the study of a defect in HSE06 (with r2SCAN's lattice and size correction) gives F on O's site in Na2W2O7 in Cmce a dopant donor ionisation energy from the conduction-band edge calculated with HSE06 of 2.01 eV, an acceptor transition level of the defect above the valence band maximum (HSE06) of 4.94 eV and a HSE06 trap depth of the deepest defect level, relative to the nearest band edge of 2.01 eV.

the study of a defect in HSE06 (on r2SCAN's structures) gives F on O's site in NaYSiO4 in Pnma a dopant donor ionisation energy from the conduction-band edge calculated with HSE06 of 1.46 eV, an acceptor transition level of the defect above the valence band maximum (HSE06) of 4.61 eV and a HSE06 trap depth of the deepest defect level, relative to the nearest band edge of 1.46 eV.

the study of a defect in HSE06 (on r2SCAN's structures) gives a F atom occupying an O lattice site (F_O) in VPaO₅ in Pnma a dopant donor ionisation energy from the conduction-band edge calculated with HSE06 of 1.21 eV and a HSE06 trap depth of the deepest defect level, relative to the nearest band edge of 1.21 eV.

the study of a defect in HSE06 (with r2SCAN's lattice and size correction) gives a F atom occupying an O lattice site (FO) in β-boron trioxide a dopant donor ionisation energy from the conduction-band edge calculated with HSE06 of 4.65 eV, an acceptor transition level of the defect above the valence band maximum (HSE06) of 5.98 eV and a HSE06 trap depth of the deepest defect level, relative to the nearest band edge of 4.65 eV.

the study of a defect in HSE06 (with r2SCAN+rVV10's lattice and size correction) predicts that a Si atom occupying a B lattice site (SiB) in BiAlB₂O₆ in C2 has a dopant donor ionisation energy from the conduction-band edge calculated with HSE06 of 1.40 eV, an acceptor transition level of the defect above the valence band maximum (HSE06) of 4.25 eV and a HSE06 trap depth of the deepest defect level, relative to the nearest band edge of 1.40 eV.

the study of a defect in HSE06 (on r2SCAN's structures) predicts that a F atom occupying an O lattice site (FO) in AlAc₂LuO₆ in R3̄ has a dopant donor ionisation energy from the conduction-band edge calculated with HSE06 of 0.45 eV and a HSE06 trap depth of the deepest defect level, relative to the nearest band edge of 0.45 eV.

the study of a defect in HSE06 (on r2SCAN's structures) predicts that F on O's site in BiAlTeO6 in P312 has a dopant donor ionisation energy from the conduction-band edge calculated with HSE06 of 1.59 eV, an acceptor transition level of the defect above the valence band maximum (HSE06) of 2.29 eV and a HSE06 trap depth of the deepest defect level, relative to the nearest band edge of 1.59 eV.

the study of a defect in HSE06 (on r2SCAN's structures) predicts that a F atom occupying an O lattice site (FO) in PbHfB₂O₆ in R3̄ has a dopant donor ionisation energy from the conduction-band edge calculated with HSE06 of 1.37 eV, an acceptor transition level of the defect above the valence band maximum (HSE06) of 4.23 eV and a HSE06 trap depth of the deepest defect level, relative to the nearest band edge of 1.37 eV.